Simulation summary

crystal  method  remark  activation barrier from the separately adsorbed reactants [eV]
reaction Ru(C6H6)* + O* → Ru* + cyclo[CH(O)CHCHCHCHCH]* on Ru(0001)  optB88-vdW//rev-vdW-DF2  the same calculation in rev-vdW-DF2 missed its lab check; the saddle is only one stage's, and another may be higher; the barrier may be too low, as DFT didn't follow the whole path; DFT didn't follow the whole path  2.44
the reaction Mo(CH2CHCH2)4* + H* → Mo(CH2CHCH2)3* + CH3CHCH2* on Mo(110)  rev-vdW-DF2  this method missed its lab check; a lower path, on which other bonds change too, may exist; only an estimate, as no saddle converged; further bonds break past the saddle  1.60